Computed values

| formula | system | theory | remark | result |
|---|---|---|---|---|
| hydroxylated (101) face of α-cristobalite (SiO2) bearing 4.9 Q³ silanols per nm² | etch step (*O)3Si(CH3) + H2O(g) → (*O)3Si(OH) + CH4(g) (H2O replacing CH3), lateral cell size: 1.63 nm² | HSE06-D3(BJ)//r2SCAN+rVV10 with a CCSD(T) cluster correction | not checked against measurements | energy change on adsorption of the intact reactant (negative if bound) -0.70 eV; E_rxn (non-interacting products minus non-interacting reactants) -1.15 eV; energy change on forming the adsorbed products from the separated reactants -1.32 eV; desorption energy of the gas-phase product 0.17 eV |
| InGaZnO4 (amorphous, quench rate = 3 K/ps) | Zn atom (bonded to 4 O; 3.89 Å from the defect) at an O vacancy (charge 0; the missing O was bonded to 1 In and 2 Ga; nearest metals Ga at 1.5 Å, Ga at 1.7 Å, In at 2.4 Å, In at 3.2 Å and Ga at 3.6 Å) | DFT-r2SCAN | not checked against measurements; a learned potential made the glass; with the core hole its sign may differ | initial-state contribution to the Zn 1s binding energy shift from the average over Zn atoms in the defect-free film -0.11 eV; initial-state chemical shift of the Zn 1s XPS binding energy from the same atom's defect-free value 0.01 eV |